First-principles data

Q: What does RPBE + Boltzmann transport with electron-phonon scattering give for CsCl-type LaMg (remark: the same calculation in r2SCAN missed its lab check)?
A: The resistivity due to electron-phonon scattering at 295 K is 51.1 μΩ·cm and the electron mean free path at 295 K, ρλ/ρ_ph is 3.21 nm.

Q: What does RPBE + Boltzmann transport give for C40 NbSi2 [P6222] (remark: the same calculation in r2SCAN missed its lab check)?
A: The phonon-limited electrical resistivity along a at 295 K is 44.0 μΩ·cm, the electron-phonon resistivity at 295 K along [001] is 24.1 μΩ·cm and the directionally averaged electron-phonon resistivity at 295 K is 34.5 μΩ·cm.

Task: estimate the PBEsol + Boltzmann transport with electron-phonon scattering result for L12 Ni3Ge [Pm-3m] (remark: the same calculation in r2SCAN missed its lab check).
Answer: resistivity due to electron-phonon scattering at 295 K 35.1 μΩ·cm and electron mean free path at 295 K, ρλ/ρ_ph 7.89 nm

Task: estimate the r2SCAN + Boltzmann transport result for antifluorite Rh₂P (remark: this method missed its lab check).
Answer: resistivity due to electron-phonon scattering at 295 K 3.87 μΩ·cm, resistivity due to electron-phonon scattering at 373 K 5.05 μΩ·cm and resistivity due to electron-phonon scattering at 673 K 9.46 μΩ·cm

Task: estimate the r2SCAN + spin-orbit coupling + Boltzmann transport result for hexagonal SrAu₅ [No. 191] (remark: the same calculation in r2SCAN missed its lab check).
Answer: phonon-limited electrical resistivity along a at 295 K 29.9 μΩ·cm, electron-phonon resistivity at 295 K along [001] 10.8 μΩ·cm and directionally averaged electron-phonon resistivity at 295 K 18.8 μΩ·cm

Task: estimate the RPBE + Boltzmann transport result for tetragonal CaPd₂P₂ [No. 139] (remark: the same calculation in r2SCAN missed its lab check).
Answer: phonon-limited electrical resistivity along a at 295 K 33.4 μΩ·cm, electron-phonon resistivity at 295 K along [001] 12.6 μΩ·cm and directionally averaged electron-phonon resistivity at 295 K 21.5 μΩ·cm

Q: What does RPBE + Boltzmann transport give for Pd2Be [I4/mmm] (remark: the same calculation in r2SCAN missed its lab check)?
A: The phonon-limited electrical resistivity along a at 295 K is 3.27 μΩ·cm, the electron-phonon resistivity at 295 K along [001] is 5.36 μΩ·cm and the directionally averaged electron-phonon resistivity at 295 K is 3.76 μΩ·cm.

Q: What does r2SCAN + Boltzmann transport with electron-phonon scattering give for tetragonal LuAg₂ [No. 139] (remark: this method missed its lab check)?
A: The phonon-limited electrical resistivity along a at 295 K is 7.60 μΩ·cm, the electron-phonon resistivity at 295 K along [001] is 7.40 μΩ·cm, the phonon-limited electrical resistivity at 295 K from the direction-averaged conductivity is 7.53 μΩ·cm and the electron mean free path at 295 K, ρλ/ρ_ph is 21.3 nm.

Task: estimate the PBEsol + Boltzmann transport result for L12 TaRh₃ (remark: the same calculation in r2SCAN missed its lab check).
Answer: resistivity due to electron-phonon scattering at 295 K 7.93 μΩ·cm, resistivity due to electron-phonon scattering at 373 K 10.3 μΩ·cm and resistivity due to electron-phonon scattering at 673 K 19.2 μΩ·cm

Task: estimate the RPBE + Boltzmann transport with electron-phonon scattering result for Heusler LuPd₂In (remark: the same calculation in r2SCAN missed its lab check).
Answer: resistivity due to electron-phonon scattering at 295 K 15.1 μΩ·cm and electron mean free path at 295 K, ρλ/ρ_ph 6.85 nm

Task: estimate the r2SCAN + Boltzmann transport result for rhombohedral Mg₂Ni₃P [No. 166] (remark: this method missed its lab check).
Answer: phonon-limited electrical resistivity along a at 295 K 25.5 μΩ·cm, electron-phonon resistivity at 295 K along [001] 9.34 μΩ·cm and directionally averaged electron-phonon resistivity at 295 K 16.2 μΩ·cm

Task: estimate the r2SCAN + Boltzmann transport result for rhombohedral SrCu₂Ga [No. 166] (remark: this method missed its lab check).
Answer: phonon-limited electrical resistivity along a at 295 K 9.89 μΩ·cm, electron-phonon resistivity at 295 K along [001] 96.6 μΩ·cm and directionally averaged electron-phonon resistivity at 295 K 14.1 μΩ·cm

Q: What does RPBE + Boltzmann transport with electron-phonon scattering give for cubic Ru₂NbAl [No. 225] (remark: the same calculation in r2SCAN missed its lab check; it has a gap, or nearly one, in some functional, so may be no metal)?
A: The resistivity due to electron-phonon scattering at 295 K is 37.1 μΩ·cm and the electron mean free path at 295 K, ρλ/ρ_ph is 32.7 nm.

Q: What does r2SCAN + Boltzmann transport give for cubic ScRu₃C [No. 221] (remark: this method missed its lab check)?
A: The resistivity due to electron-phonon scattering at 295 K is 12.9 μΩ·cm, the resistivity due to electron-phonon scattering at 373 K is 17.2 μΩ·cm and the resistivity due to electron-phonon scattering at 673 K is 34.3 μΩ·cm.

Task: estimate the RPBE + Boltzmann transport with electron-phonon scattering result for ScNi2In [Fm-3m] (remark: the same calculation in r2SCAN missed its lab check).
Answer: resistivity due to electron-phonon scattering at 295 K 15.1 μΩ·cm and electron mean free path at 295 K, ρλ/ρ_ph 6.27 nm

Q: What does PBEsol + Boltzmann transport give for cubic ordered Mg₀.₅Zn₀.₅Ag [No. 225] (remark: the same calculation in r2SCAN missed its lab check)?
A: The resistivity due to electron-phonon scattering at 295 K is 4.69 μΩ·cm, the resistivity due to electron-phonon scattering at 373 K is 5.99 μΩ·cm and the resistivity due to electron-phonon scattering at 673 K is 10.9 μΩ·cm.

Q: What does PBEsol + Boltzmann transport give for hexagonal WC [No. 187] (remark: the same calculation in r2SCAN missed its lab check)?
A: The phonon-limited electrical resistivity along a at 295 K is 10.7 μΩ·cm, the electron-phonon resistivity at 295 K along [001] is 10.9 μΩ·cm and the directionally averaged electron-phonon resistivity at 295 K is 10.8 μΩ·cm.

Q: What does PBEsol + Boltzmann transport with electron-phonon scattering give for cubic Pd₃In [No. 221] (remark: the same calculation in r2SCAN missed its lab check)?
A: The resistivity due to electron-phonon scattering at 295 K is 10.4 μΩ·cm and the electron mean free path at 295 K, ρλ/ρ_ph is 9.15 nm.

Task: estimate the PBEsol + Boltzmann transport result for tetragonal HfNi₂Si₂ [No. 139] (remark: the same calculation in r2SCAN missed its lab check).
Answer: phonon-limited electrical resistivity along a at 295 K 15.1 μΩ·cm, electron-phonon resistivity at 295 K along [001] 8.38 μΩ·cm and directionally averaged electron-phonon resistivity at 295 K 11.9 μΩ·cm

Task: estimate the RPBE + Boltzmann transport with electron-phonon scattering result for CrB-type HfAl (axes a < c < b) (remark: the same calculation in r2SCAN missed its lab check).
Answer: phonon-limited electrical resistivity along a at 295 K 16.9 μΩ·cm, b-axis phonon-limited resistivity at 295 K 47.9 μΩ·cm, electron-phonon resistivity at 295 K along [001] 39.6 μΩ·cm, phonon-limited electrical resistivity at 295 K from the direction-averaged conductivity 28.5 μΩ·cm and electron mean free path at 295 K, ρλ/ρ_ph 4.61 nm

Q: What does PBEsol + Boltzmann transport give for tetragonal CuAuSn [No. 139] (remark: the same calculation in r2SCAN missed its lab check)?
A: The phonon-limited electrical resistivity along a at 295 K is 8.67 μΩ·cm, the electron-phonon resistivity at 295 K along [001] is 14.7 μΩ·cm and the directionally averaged electron-phonon resistivity at 295 K is 10.0 μΩ·cm.

Task: estimate the RPBE + Boltzmann transport result for hexagonal SrNi₃Ge₂ [No. 194] (remark: the same calculation in r2SCAN missed its lab check).
Answer: phonon-limited electrical resistivity along a at 295 K 10.1 μΩ·cm, electron-phonon resistivity at 295 K along [001] 205 μΩ·cm and directionally averaged electron-phonon resistivity at 295 K 14.7 μΩ·cm

Q: What does r2SCAN + Boltzmann transport give for orthorhombic CaAg [No. 63] (remark: this method missed its lab check)?
A: The phonon-limited electrical resistivity along a at 295 K is 15.1 μΩ·cm, the b-axis phonon-limited resistivity at 295 K is 13.5 μΩ·cm, the electron-phonon resistivity at 295 K along [001] is 7.48 μΩ·cm and the directionally averaged electron-phonon resistivity at 295 K is 11.0 μΩ·cm.

Q: What does RPBE + Boltzmann transport with electron-phonon scattering give for Heusler ScPd₂In (remark: the same calculation in r2SCAN missed its lab check; the lattice has imaginary phonons at 295 K in one or more functionals)?
A: The resistivity due to electron-phonon scattering at 295 K is 17.8 μΩ·cm and the electron mean free path at 295 K, ρλ/ρ_ph is 5.76 nm.